Computed values

quartz (SiO₂) (space group P3₂21), boron substituting for silicon adjacent to carbon substituting for oxygen (B_Si–C_O), lowest-energy configuration for each charge state; HSE (remark: the supercell may bias an open shell's anisotropy; not checked against measurements); biaxial strain coefficient of the formation energy ((001) plane, tensile strain positive) in charge state -1, Fermi energy at the valence-band maximum -4 meV/%; strain derivative of the defect formation energy for uniaxial stress along [100] (tensile strain positive), charge state -1, EF at the VBM, minimum over defect orientations -20 meV/%; maximum strain derivative of the defect formation energy over orientations, uniaxial tension along [100], charge state -1, Fermi level at the VBM 17 meV/%
benzotriazole adsorbed on bare θ-TaN(0001), ending in Ta, molecular adsorption, coverage 1.12 nm⁻²; r2SCAN+rVV10 (remark: the surface is metastable, as it has a lower form); shortest bond from adsorbate C to surface Ta 2.15 angstrom; shortest bond from adsorbate N to surface Ta 2.08 angstrom; shortest bond from adsorbate H to surface Ta 2.26 angstrom; largest change in N-N bond length on adsorption 0.157 angstrom; largest change in C-C bond length on adsorption 0.125 angstrom; largest-magnitude change in C-N bond length on adsorption (signed) 0.099 angstrom
4H-SiC, fluorine substituting for carbon adjacent to a silicon vacancy defect (F_C–Vac_Si), at the hexagonal Si site and the quasi-cubic C site, total magnetic moment 1 μB (charge -2) and 0 μB (charge -3), metastable state of charge -3; HSE (remark: such energies were too low in their lab check); vertical photoionization energy for electron emission from charge state -3 0.66 eV; vertical PL energy, valence band hole captured by the defect at q = -3 2.48 eV
protonolysis channel of the gas-phase AlF₃ + (CH₃)₂NNH₂ reaction leading to Al(CH₃N(CH₃)NH)F₂ + HF; ωB97M-V//ωB97X-D3(BJ); H(products) − H(reactants) at 298 K 54.2 kJ mol⁻¹; free enthalpy of reaction ΔrG at 100 °C and 1 bar 61.8 kJ mol⁻¹; free enthalpy of reaction ΔrG at 200 °C and 1 bar 63.7 kJ mol⁻¹; free enthalpy of reaction ΔrG at 300 °C and 1 bar 65.4 kJ mol⁻¹; free enthalpy of reaction ΔrG at 400 °C and 1 bar 66.9 kJ mol⁻¹
one Sn atom on free-standing pristine monolayer 1H-WSe2, where it lands, in a periodic sheet of 81 atoms; HSE06+rVV10 on r2SCAN+rVV10 geometries; HOMO energy referenced to vacuum at the atom-bearing face -4.66 eV; E_LUMO vs. vacuum level on the side with the atom -3.51 eV
MoOCl3 adsorbed on Si-terminated tetragonal MoSi2(112); detailed balance with unit sticking on RPBE//rev-vdW-DF2 (remark: the same calculation in rev-vdW-DF2 missed its lab check on binding energies; some starts fell apart, so it may be short-lived); log10 k_des (s⁻¹) at 200 °C 4.9; log10 k_des (s⁻¹) at 300 °C 7.4; log10 k_des (s⁻¹) at 400 °C 9.1
unsupported orthorhombic TiO₂(100) film (α-PbO₂ type, Pbcn, 5 cation layers), indexed with a = 4.5 Å, b = 5.5 Å, c = 4.9 Å, no adsorbates; HSE06 on r2SCAN+rVV10 geometries (remark: not checked against measurements; the k-mesh can miss a band edge); bulk-referenced electron affinity (average of the two surfaces) 4.74 eV
AlF₃* dissociation to AlF₂* + F* at the (211) surface of rhodium; r2SCAN+rVV10//rev-vdW-DF2 (remark: the same calculation in rev-vdW-DF2 missed its lab check; the slab's lower magnetic state isn't used); forward activation barrier from the adsorbed reactant 0.82 eV; Ea,app (from the gas-phase reactant) -1.41 eV
gas-phase reaction ZnH(NEt2) → ZnH(NHEt) + C2H4; r2SCAN-D4//PBE0-D3(BJ) (remark: not checked against measurements); molar enthalpy of reaction, Δ_rH_m, at 298 K 89.3 kJ mol⁻¹
gaseous CFBr2, name: dibromofluoromethyl radical; ωB97M-V//ωB97X-D3(BJ); adiabatic ionisation potential (AIP) 7.93 eV
tetragonal ZrO₂:Al,Ta (P42/nmc, 6.25% Al and 6.25% Ta relative to all cations), no applied stress, one SQS realization with cell contents Zr₂₈Al₂Ta₂O₆₄; LDA (remark: the same calculation in r2SCAN+rVV10 missed its lab check; the cell is held, and may deform if free; functionals disagree widely); orientationally averaged static dielectric constant, clamped cell 45.5; minimum principal value of the static relative permittivity tensor at fixed strain 20.0; ε2^S (static, ε1^S ≤ ε2^S ≤ ε3^S, principal values) 53.5; largest principal static dielectric constant at fixed strain 62.9
otherwise hydrogen-terminated Si(001) 2x1 surface with non-rebonded SB-type steps, reaction SiH3Cl(g) → SiH2Cl* + H* (dissociative adsorption) at two neighbouring atoms of a step's edge (bare Si and bare Si), slab model with a 4.73 nm² lateral cell; r2SCAN+rVV10 (remark: its electronic state is in doubt); difference in zero-point energy between the transition state and the adsorbed state -0.05 eV; zero-point vibrational energy (ZPVE) correction to the TS energy, relative to the separated reactants -0.03 eV
one scandium atom incorporated on the cobalt sublattice of CoSi₂ at 3.8 Å below the silicon-terminated (111) face, scandium relaxes away from the ideal site; rev-vdW-DF2 (remark: a host atom moved far off its site); signed vertical distance of Sc above the clean slab's top atoms -2.94 angstrom; Δr(Sc) relative to the lattice site 0.84 angstrom; shortest Sc–Si distance 2.52 angstrom; Bader net atomic charge Q(Sc) 1.28 e; max. host atom displacement 1.21 angstrom
gaseous ZrCl3(NEt2), name: trichloro(diethylamido)zirconium; binary-encounter-Bethe (BEB) theory on Hartree-Fock orbitals with an ωB97M-V threshold (remark: not checked against measurements; Hartree-Fock's electronic state may differ from DFT's); electron-impact total ionization cross section (TICS) at 10 eV 0.136 Å²; electron-impact total ionization cross section (TICS) at 12 eV 0.431 Å²; electron-impact total ionization cross section (TICS) at 15 eV 2.43 Å²; electron-impact total ionization cross section (TICS) at 20 eV 8.14 Å²; electron-impact total ionization cross section (TICS) at 30 eV 16.2 Å²; electron-impact total ionization cross section (TICS) at 50 eV 23.1 Å²
gas-phase dissociative ionization e⁻ + Zr(vinyl)(OMe)3 → Zr(vinyl)(OMe)2⁺ + OCH3 + 2 e⁻; r2SCAN-D4//ωB97X-D3(BJ) (remark: not checked against measurements); reaction threshold energy from thermochemistry at 0 K 10.41 eV
Pca2₁ ZrO₂ with Gd on 12.5% and Nb on 12.5% of the cation sites, no applied stress, one SQS realization with cell contents Zr₂₄Gd₄Nb₄O₆₄; GGA-PBEsol (remark: not checked against measurements); ⟨ε∞⟩ 5.62
aqueous cleavage of the Si-O bond of Si(OH)2(O⁻)-OSiH3 (a cluster model of SiO2 in an alkali) by acid hydrolysis with H3O⁺, 1 M etchant, 3 more waters treated explicitly, associative channel; ωB97M-V/SMD//B3LYP-D4 (remark: this method missed its lab check); overall free-energy barrier ΔG‡ (25 °C, largest climb from the reactants or any earlier minimum) 75.3 kJ mol⁻¹; log10 k (Eyring, per bond, k in s⁻¹, 25 °C, 1 M etchant) -0.4
gas-phase dissociation AlMe2Cl⁺ → AlMe2 + Cl⁺; ωB97M-V//ωB97X-D3(BJ) (remark: not checked against measurements); fragmentation energy at 0 K 8.85 eV
an isolated pair of neutral Cu and Os atoms, lowest electronic state found, relative to the separate atoms; scalar-relativistic LDA (remark: not checked against measurements); two-body interaction energy at 0.8 Å separation 423.1 eV; two-body interaction energy at 0.9 Å separation 248.2 eV
cluster of 5 Ag atoms on the bare TaC(100) surface, minimum-energy surface-parallel geometry; r2SCAN+rVV10; shortest Ag-Ag distance in the cluster 2.74 angstrom; min. distance to a surface carbon atom 2.34 angstrom; qB(cluster) -0.34 e; Hirshfeld-partitioned net spin moment on the supported cluster 0.0 Bohr magnetons; adhesion energy of the cluster to the support, without cluster relaxation energy (positive = attractive) 5.51 eV
gaseous HfF2, name: hafnium difluoride; ωB97X-D3(BJ); distance from central Hf to ligand F 1.890 angstrom; F–Hf–F valence angle 129 degrees
clean monoclinic HfO₂(1̄11) slab, C atom (bonded to 2 H, O and C) of intact adsorbed EtOH, adsorbate coverage of 0.76 per nm²; r2SCAN+rVV10; C-H bond distance 1.09 angstrom; C-O bond distance 1.43 angstrom; bond distance R(C–C) 1.51 angstrom; height h above the top non-H atom of the adsorbate-free slab 1.9 angstrom
nickel at the coincidence-lattice interface of copper (111) with the nitrogen-terminated (0001) face of WC-type TaN, energetically preferred site, 0.66 nm² of interface per solute atom, 4:3 surface cells matched at 30°, mismatch strain of -0.6% and -0.6% taken up by TaN; r²SCAN (remark: an idealized interface, with no sites tried inside the TaN); r_min(Ni–N) measured from the solute 2.00 angstrom; r_min(Ni–Cu) measured from the solute 2.47 angstrom; Bader partial charge of the Ni impurity atom 0.33 e; Hirshfeld magnetic moment of the Ni solute 0.00 Bohr magnetons; Voronoi atomic volume of segregated Ni 10.6 Å^3
bare Cu(111), I atom (in H2ISi; bonded to Si, and to 3 Cu of the surface) of reacted SiH2I2 (split into H2ISi (on Cu) and I (on Cu)), coverage 1.14 per nm²; PBEsol ΔSCF on r2SCAN+rVV10 geometries (remark: its lab check passed, but had no case like this; other products may be lower); I 3d5/2 binding energy (referenced to the Fermi level, calibrated to one measured line) 619.84 eV
Ga₂O₃ (amorphous), O atom (bonded to 3 Ga at 1.90 to 2.01 Å), pristine, quenched model 3; HSE06 on r2SCAN geometries (remark: such values missed their lab check; a learned potential made the glass); electric quadrupole coupling constant C_Q of the O-17 nucleus 7.22 MHz
ZrN (space group Fm-3m), slip by 1/2[1-10] on (110), under 3% compressive strain along the plane's normal, counting the work against that constant stress; PBEsol on r2SCAN geometries (remark: not checked against measurements); unstable SFE with out-of-plane relaxation only 2156 mJ/m²
polar Pca2_1 Hf₀.₅Zr₀.₅O₂(001) slab between the (110) faces of two molybdenum electrodes shorted together, 8 cation planes thick, ordered alloy, bcc Mo strained to fit the film, abrupt single-domain model, polarization counted from cubic fluorite, polarized from bottom to top, with one O vacancy between cation planes 1 and 2 from the bottom, on a site that is fourfold in the bulk, one per 79 Å², neutral cell, planes counted from the interface that the polarization points away from; r2SCAN+rVV10 (remark: not checked against measurements; the defect is spread over several sites); mean QTAIM charge of the cations in cation plane 7 2.66 e; mean QTAIM charge of the cations in cation plane 8 2.26 e
five-coordinate site of ScF₃(100), reaction Sc* + F* + CH3OH(g) → Sc(OCH3)* + HF(g) at a top Sc atom (originally bonded to 5 F), periodic surface cell, 1.62 nm² in area; HSE06-D3(BJ)//r2SCAN+rVV10 (remark: not checked against measurements); reaction energy of ligand uptake 0.41 eV
bare α-Al₂O₃ (0001) substrate, C atom (bonded to 3 H and C; 3.1 Å above the adsorbate-free surface's top heavy atom) of intact adsorbed Ru(EtCp)2, adsorbate coverage of 0.73 per nm²; r2SCAN on r2SCAN+rVV10 geometries; ground-state q_Bader(C) 0.02 e; Bader charge on C in the core-hole state, including the charge of the hole -1.09 e; ΔN_Bader of the adsorbate (core-hole state minus ground state, overestimates charge transfer) 0.08
dissociative (e,2e) reaction of gas-phase IF₄ leading to neutral IF₃ and the F⁺ ion; CCSD(T)//ωB97X-D3(BJ) (remark: not checked against measurements); reaction threshold energy from thermochemistry at 0 K 19.15 eV
1T-HfS₂, fluorine in an interstitial position (Fᵢ); HSE (remark: a lower state may be missing; this method missed its lab check); most positive stable charge state 1 e; minimum stable charge state -1 e
gaseous Ru(EtCp)2, name: bis(ethylcyclopentadienyl)ruthenium; binary-encounter-Bethe (BEB) theory on Hartree-Fock orbitals with an ωB97M-V threshold (remark: not checked against measurements; Hartree-Fock's electronic state may differ from DFT's); electron-impact total ionization cross section (TICS) at 8 eV 0.293 Å²; electron-impact total ionization cross section (TICS) at 10 eV 1.34 Å²; electron-impact total ionization cross section (TICS) at 12 eV 3.26 Å²; electron-impact total ionization cross section (TICS) at 15 eV 6.72 Å²; electron-impact total ionization cross section (TICS) at 20 eV 14.4 Å²; electron-impact total ionization cross section (TICS) at 30 eV 26.0 Å²